Simulation summary

| compound | symmetry | system | method | remark | result | expt. |
|---|---|---|---|---|---|---|
| AuIr5 | No. 10 | - | TPSS | - | DOS near E_F (about ±0.4 eV) 1.231 states/eV per atom | - |
| Zn3Cu2PdHf3 | No. 189 | - | DFT (r2SCAN) | - | DOS near E_F (about ±0.4 eV) 0.635 states/eV per atom | - |
| AlIn4N2As3 | No. 1 | - | DFT-PBEsol | - | DOS near E_F (about ±0.4 eV) 0.133 states/eV per atom | - |
| CoPt4Ni3Si8 | Pm | neutral Co-on-Pt antisite (site 4 of 4), 32-atom cell | DFT (r2SCAN) | - | DOS near E_F (about ±0.4 eV) 0.253 states/eV per atom | - |
| Cu11NiLa | No. 2 | neutral V_Cu (next to 9 Cu, 2 La and 1 Ni), 26-atom cell | DFT (r2SCAN) | - | DOS near E_F (about ±0.4 eV) 0.381 states/eV per atom | - |
| Mo2WPt6Ni3 | Cmmm | - | DFT-PBEsol | - | DOS near E_F (about ±0.4 eV) 1.096 states/eV per atom | - |
| CuAg2 | No. 129 | - | r2SCAN+SOC | - | DOS near E_F (about ±0.4 eV) 0.277 states/eV per atom | - |
| Ga3Cu4AgCa2 | No. 21 | Cd_Ga (5-fold site), 1 in 9 | r2SCAN+SOC | - | DOS near E_F (about ±0.4 eV) 0.415 states/eV per atom | - |
| MoTaC2 | No. 174 | - | HSE12s | - | DOS near E_F (about ±0.4 eV) 0.241 states/eV per atom | - |
| Mn2VNb | No. 123 | - | AM05 | - | DOS near E_F (about ±0.4 eV) 0.587 states/eV per atom | - |
| AlGa2 | No. 123 | neutral Al_i, 54-atom cell | DFT (r2SCAN) | - | DOS near E_F (about ±0.4 eV) 0.356 states/eV per atom | - |
| Ni3CuSr2Sb4 | No. 115 | neutral C_i, 30-atom cell | DFT (r2SCAN) | - | DOS near E_F (about ±0.4 eV) 0.434 states/eV per atom | - |
| MnP-type NiSi | Pnma | - | DFT (r2SCAN) | - | DOS near E_F (about ±0.4 eV) 0.260 states/eV per atom; G_H 91.13 GPa; VRH Young's modulus 234.3 GPa; Hill-averaged Poisson ratio 0.285; longitudinal wave velocity of the polycrystalline aggregate 7.081 km/s; transverse acoustic velocity v_T in polycrystalline form 3.880 km/s | NiSi (Pnma): Young's modulus 132 GPa (average in polycrystalline thin film) |
| WNb2B6 | No. 166 | - | r2SCAN-L | - | DOS near E_F (about ±0.4 eV) 0.385 states/eV per atom | - |
| CoNb3S6 | P6322 | - | r2SCAN+SOC | doubtful: a missing or small moment may come from starting with too little spin, or none | DOS near E_F (about ±0.4 eV) 0.418 states/eV per atom | - |
| Cd4NaAs3 | No. 166 | - | r2SCAN-L | - | DOS near E_F (about ±0.4 eV) 0.067 states/eV per atom | - |
| ZnCuBa2O4 | No. 123 | - | optPBE-vdW | - | DOS near E_F (about ±0.4 eV) 0.096 states/eV per atom | - |
| Ni6LaSi4 | No. 187 | - | DFT (LDA) | - | DOS near E_F (about ±0.4 eV) 0.577 states/eV per atom | - |
| Ag2MgBa4 | No. 194 | Au_Ag, 1 in 12 | r2SCAN+SOC | - | DOS near E_F (about ±0.4 eV) 0.907 states/eV per atom | - |
| PtPd3Te8 | C2/m | Br substituting for Te (site 2 of 3), 1 in 24 | DFT-PBEsol | - | DOS near E_F (about ±0.4 eV) 0.459 states/eV per atom | - |
| MoTa2Se4Te2 | No. 156 | neutral V_Se (site 1 of 4), 36-atom cell | DFT (r2SCAN) | doubtful: the cells may differ in a second way, such as a distortion that only some of them made, so their differences needn't come from the stated change | DOS near E_F (about ±0.4 eV) 0.405 states/eV per atom | - |
| W5V4 | No. 139 | Ti_V, 25% Ti | hybrid DFT (HSE06) | - | DOS near E_F (about ±0.4 eV) 0.690 states/eV per atom | - |
| CuGaSn2O6 | R3 | Bi substituting for Sn (site 2 of 2), 1 in 8 | r2SCAN+SOC | - | DOS near E_F (about ±0.4 eV) 0.433 states/eV per atom | - |
| Hf5Zr3In2Bi2 | Imm2 | - | DFT (r2SCAN) | - | DOS near E_F (about ±0.4 eV) 0.651 states/eV per atom; mixing enthalpy with respect to Cmmm Hf4InBi and Cmmm Zr4InBi 1.435 meV atom⁻¹ | - |